## BaAgGe2 (space group No. 63)
DFT-r2SCAN results
states at the Fermi level per eV per atom of its element (Ba 5d): 0.32
states at the Fermi level per eV per atom of its element (Ag 4d): 0.036
states at the Fermi level per eV per atom of its element (Ge 4s): 0.021
states at the Fermi level per eV per atom of its element (Ge 4p): 0.29

## Gd3Pt2Tl3 (space group No. 189)
DFT-r2SCAN results
states at the Fermi level per eV per atom of its element (Gd 5d): 0.63
states at the Fermi level per eV per atom of its element (Gd 4f): 0.050
states at the Fermi level per eV per atom of its element (Pt 5d): 0.13
states at the Fermi level per eV per atom of its element (Tl 6s): 0.032
states at the Fermi level per eV per atom of its element (Tl 6p): 0.45

## Sc5Ni2Au (space group I4/mcm)
DFT-r2SCAN results
states at the Fermi level per eV per atom of its element (Sc 3d): 1.03
states at the Fermi level per eV per atom of its element (Ni 3d): 0.30
states at the Fermi level per eV per atom of its element (Au 5d): 0.079

## SrZnGa2Al (space group No. 119)
DFT-r2SCAN results
states at the Fermi level per eV per atom of its element (Sr 4d): 0.30
states at the Fermi level per eV per atom of its element (Zn 3d): 0.010
states at the Fermi level per eV per atom of its element (Ga 4s): 0.015
states at the Fermi level per eV per atom of its element (Ga 4p): 0.27
states at the Fermi level per eV per atom of its element (Al 3p): 0.13

## MnPd4PtP (space group No. 123)
DFT-r2SCAN results
states at the Fermi level per eV per atom of its element (Mn 3d): 0.17
states at the Fermi level per eV per atom of its element (Pd 4d): 0.16
states at the Fermi level per eV per atom of its element (Pt 5d): 0.18
states at the Fermi level per eV per atom of its element (P 3p): 0.29

## Nb2Ru3Pt3 (space group Pmmm)
DFT-r2SCAN results
states at the Fermi level per eV per atom of its element (Nb 4d): 0.25
states at the Fermi level per eV per atom of its element (Ru 4d): 0.61
states at the Fermi level per eV per atom of its element (Pt 5d): 0.26

## HfNiAu (space group No. 107)
DFT-r2SCAN results
states at the Fermi level per eV per atom of its element (Hf 5d): 0.42
states at the Fermi level per eV per atom of its element (Ni 3d): 0.25
states at the Fermi level per eV per atom of its element (Au 5d): 0.036

## CrNi2Ir (space group No. 25)
DFT-r2SCAN results
states at the Fermi level per eV per atom of its element (Cr 3d): 0.68
states at the Fermi level per eV per atom of its element (Ni 3d): 1.00
states at the Fermi level per eV per atom of its element (Ir 5d): 0.66